| formula | space group | system | theory | remark | result |
|---|---|---|---|---|---|
| CuRu4Ta3 | Pmmm | V_Ru (q = 0) center (next to 2 Cu, 6 Ru and 6 Ta), pure-element reservoirs, 32-atom supercell | PBEsol | - | formation energy 2.2 eV |
| AuCuGe2Sr | I-4m2 | - | PET-OMat-S (machine-learned potential) | - | bulk modulus 65 GPa |
| CaClCs2I3 (010) | Immm | 15.1 Å thick film | HSE06 | - | calculated smallest direct gap 4.655 eV |
| Nb3Ru4Ga | R-3m | neutral Nb vacancy (14-fold site), 32-atom cell, from the pure elements | r2SCAN+SOC | - | formation energy 1.1 eV |
| AgIn2SbTe2 | Cmc21 | - | r²SCAN | - | calculated band gap 0.2 eV |
| Ag3PSe4 | P-43n | V_P (q = 0) center, pure-element reservoirs, 32-atom supercell | vdW-DF2 | doubtful: it includes the strain energy of another functional's geometry | formation energy 1.0 eV |
| ordered SrSe0.8Te0.2 | I4/m | Sb_Se center, sublattice concentration 1/16 | r²SCAN | - | net spin moment of the cell 1 μB; largest spin moment on one atom 0.521 μB |
| GaN2NiTi4 | P-6m2 | Ge_Ga center, sublattice concentration 1/4 | r²SCAN | - | density of states within about 0.4 eV of the Fermi level 0.565 states/eV per atom |